Calculated properties

r2SCAN on r2SCAN+rVV10 geometries gives a surface Hf atom (bonded to 6 O, and to Cl of the adsorbate; 1.9 Å below the adsorbate-free surface's top heavy atom; one of 2 alike) beside the adsorbed product of the step O-H* + Si2Cl6 → O-Si(SiCl3)Cl2* + HCl (SiCl3 = trichlorosilyl) on HfO2(-111) (monoclinic, hydroxylated, 2.3 terminal OH nm⁻² + 2.3 bridging OH nm⁻²) (coverage 0.76 per nm²) (remark: the product may have lower forms; less sure, as electrons probably drifted into a level that the hole pulls down) a final-state partial charge on Hf from Bader analysis, including the charge of the core hole of 2.76 e.
r²SCAN gives the H interstitial complexed with the H interstitial in hafnium zirconate (Pc, monoclinic) (polar orthorhombic phase, Hf and Zr in alternate (001) planes, charge 0) a Q_Hf (Bader, single atom at r = 2.7 Å from the defect centre) of 2.65 e, a Q_O (Bader, single atom at r = 2.7 Å from the defect centre) of -1.35 e, a Q_Hf (Bader, single atom at r = 2.8 Å from the defect centre) of 2.65 e, a Q_Zr (Bader, single atom at r = 3.0 Å from the defect centre) of 2.67 e, a Q_Zr (Bader, single atom at r = 4.1 Å from the defect centre) of 2.67 e and a Q_O (Bader, single atom at r = 4.4 Å from the defect centre) of -1.34 e.
r2SCAN on r2SCAN+rVV10 geometries predicts that a Hf atom (in F5H5HfN3W; bonded to 3 N and F, and to 3 N of the surface) of the adsorbed product of the step Hf-N-H* + WF6 → Hf-N-WF5* + HF (earlier: HfCl4 binds at N-H and loses Cl as HCl, then NH3 replaces the grafted group's Cl with NH2, releasing HCl (three times)) on (0001) surface of β-Si3N4 with NH2 and NH coverages of 6.0 and 6.0 nm⁻² (coverage 0.67 per nm²) (remark: the product may have lower forms) has a Q_Bader of Hf (ground state) of 2.52 e, a final-state partial charge on Hf from Bader analysis, including the charge of the core hole of 2.56 e and an adsorbate Bader electron gain in the core-hole state (overstates charge transfer) of 0.47.
r²SCAN predicts that a Hf atom (bonded to 7 O at 2.04 to 2.25 Å; 3.4 Å into the amorphous HfO2 from the electrode's outer plane) in a stack of amorphous HfO2 sandwiched between TiN(001) electrodes with 5.2 additional O atoms/nm² (remark: one small model of the interface; the stack has a lower, rebuilt form) has a topological (Bader) charge of Hf in the ground state of 2.72 e and an occupancy gain of the atom carrying the core hole (states within about ±1 eV of EF) of 0.09.